Simulation summary

Q: What does DFT-r2SCAN give for the Ba-Pd-Zn compound Ba5Pd2Zn5 (C2/m)?
A: The electrons per atom (filled shells, Ba 5p) is 6.0, the band centre from the Fermi level (filled shells, Ba 5p) is -14.15 eV, the electrons per atom (filled shells, Pd 4d) is 9.7, the band centre from the Fermi level (filled shells, Pd 4d) is -2.93 eV, the electrons per atom (filled shells, Zn 3d) is 10 and the band centre from the Fermi level (filled shells, Zn 3d) is -7.39 eV.